ZnSe (F-43m), interstitial Cu at the Se core of the 30° Shockley partial, Burgers vector 1/6⟨112⟩, line along ⟨110⟩, glide plane (111), lowest core structure found, one defect per 16.0 Å of line
functional: HSE06 on r2SCAN geometries
remark: not checked against measurements
ground-state charge of the core-segregated defect with E_F at the middle of the band gap: 1 e
lowest-formation-energy charge state in the bulk crystal, E_F at midgap: 1 e

Au atom dissolved interstitially in amorphous La₂O₃, E_F = (E_VBM + E_CBM)/2
functional: DD-PBE0 on r2SCAN geometries
remark: not checked against measurements; a learned potential made the glass
most stable charge state: 1 e

Co atom dissolved interstitially in amorphous SrTiO₃, E_F = (E_VBM + E_CBM)/2
functional: HSE06 on r2SCAN geometries
remark: not checked against measurements; a learned potential made the glass
most stable charge state: 2 e

an extra Mg atom in borosilicate glass with four B to 15 Si, Fermi level at mid-gap
functional: r2SCAN+rVV10 on r2SCAN geometries
remark: not checked against measurements; the glass is a bond-switching model
most stable charge state: 2 e

C (Fd3̄m), C-site N impurity at the 90-degree Shockley partial dislocation, Burgers vector 1/6⟨112⟩, line along ⟨110⟩, glide plane (111), core structure: glide set, with the double-period reconstruction, one defect per 10.1 Å of line
functional: HSE06 on r2SCAN geometries
remark: not checked against measurements
ground-state charge of the core-segregated defect with E_F at the middle of the band gap: 0.00 e
lowest-formation-energy charge state in the bulk crystal, E_F at midgap: 1 e
Fermi level above the bulk VBM at which the defect at the core changes between charge states +1 and 0: 1.63 eV
Fermi level above the bulk VBM at which the defect at the core changes between charge states 0 and -1: 3.61 eV
bulk defect level (+1/0) above E_v: 3.43 eV
bulk defect level (0/-1) above E_v: 4.57 eV

Ge (Fd3̄m), Ge-site Ag impurity at the 90-degree Shockley partial dislocation, Burgers vector 1/6⟨112⟩, line along ⟨110⟩, glide plane (111), core structure: glide set, with the double-period reconstruction, one defect per 16.1 Å of line
functional: HSE06 on r2SCAN geometries
remark: not checked against measurements; an electronic state is unsure
ground-state charge of the core-segregated defect with E_F at the middle of the band gap: -1 e
lowest-formation-energy charge state in the bulk crystal, E_F at midgap: -1 e
bulk defect level (+1/0) above E_v: 0.10 eV
bulk defect level (0/-1) above E_v: 0.21 eV
bulk defect level (-1/-2) above E_v: 0.53 eV
bulk defect level (-2/-3) above E_v: 0.71 eV

an extra Ca atom in amorphous LaAlO3, Fermi level at mid-gap
functional: r²SCAN
remark: not checked against measurements; a learned potential made the glass
most stable charge state: 2 e

an extra Sn atom in amorphous La2O3, Fermi level at mid-gap
functional: HSE06 on r2SCAN geometries
remark: not checked against measurements; a learned potential made the glass; this method may prefer other sites
most stable charge state: 2 e

an extra Ga atom in amorphous Al3O3N, Fermi level at mid-gap
functional: DD-PBE0 on r2SCAN geometries
remark: not checked against measurements; a learned potential made the glass
most stable charge state: 1 e

CSi (P6₃mc), Sc_Si at the C-core 90° Shockley partial in the basal plane, 4H polytype, Burgers vector 1/3⟨1-100⟩, line along ⟨11-20⟩, glide plane (0001), core structure: glide set, with the double-period reconstruction, one defect per 12.3 Å of line
functional: HSE06 on r2SCAN geometries
remark: not checked against measurements
ground-state charge of the core-segregated defect with E_F at the middle of the band gap: -1 e
lowest-formation-energy charge state in the bulk crystal, E_F at midgap: -1 e
Fermi level above the bulk VBM at which the defect at the core changes between charge states 0 and -1: 1.17 eV
bulk defect level (0/-1) above E_v: 0.38 eV

an extra Ni atom in amorphous SrTiO3, Fermi level at mid-gap
functional: PBEsol on r2SCAN geometries
remark: not checked against measurements; a learned potential made the glass
most stable charge state: 1 e

an extra Ta atom in amorphous SiO2, Fermi level at mid-gap
functional: PBEsol on r2SCAN geometries
remark: not checked against measurements; a learned potential made the glass
most stable charge state: 1 e

Li atom dissolved interstitially in amorphous TiSi₂O₆, E_F = (E_VBM + E_CBM)/2
functional: r²SCAN
remark: not checked against measurements; a learned potential made the glass
most stable charge state: 1 e

extra Fe atom in organosilicate glass (SiCOH) with one methyl group to each Si, E_F = (E_VBM + E_CBM)/2
functional: PBEsol on r2SCAN geometries
remark: not checked against measurements; the glass is a bond-switching model; a higher charge may be more stable
most stable charge state: 1 e

AsGa (F4̄3m), O_i at the 90° As-core Shockley partial, Burgers vector 1/6⟨112⟩, line along ⟨110⟩, glide plane (111), core structure: glide set, with the double-period reconstruction, one defect per 16.0 Å of line
functional: HSE06 on r2SCAN geometries
remark: not checked against measurements
ground-state charge of the core-segregated defect with E_F at the middle of the band gap: 0.00 e
lowest-formation-energy charge state in the bulk crystal, E_F at midgap: 0.00 e
Fermi level above the bulk VBM at which the defect at the core changes between charge states 0 and -2: 0.75 eV
Fermi level above the bulk VBM at which the defect at the core changes between charge states -2 and -3: 1.02 eV
bulk defect level (0/-2) above E_v: 1.26 eV

a-SiO₂ of ordinary density, built by bond switching, containing one interstitial Rh atom, E_F = (E_VBM + E_CBM)/2
functional: DD-PBE0 on r2SCAN geometries
remark: not checked against measurements; the glass is a bond-switching model
most stable charge state: 1 e